Calculated properties

When In3Zn2CdLi3As3P3 (Pmm2) is calculated with r²SCAN, the computed min. direct gap is 0.59 eV.